| compound | space group | case | method | remark | result |
|---|---|---|---|---|---|
| LiSrGaP2 | I-4m2 | +2% [110] uniaxial strain | SevenNet-l3i5 (machine-learned potential) | without LO-TO splitting | highest optical phonon frequency at Γ 421 cm-1 |
| GeTiO4 | P312 | - | DFT-PBEsol | - | formation energy per atom -2.36 eV per atom |